PBEsol gives the band of the umbrella of CH3 bonded to O (3 modes per cell) at the reacting site after the step O-H* + Si(nPr)(OMe)3 → O-Si(OMe)3* + C3H8 on OH-terminated amorphous SiO2 (4.1 OH nm⁻²) (in-plane cell area of 1.5 nm²) (remark: such values missed their lab check in r2SCAN+rVV10; one small patch, and a learned potential made the glass; the product may have lower forms) a harmonic freq. (intensity-weighted avg.) of 1410 cm-1.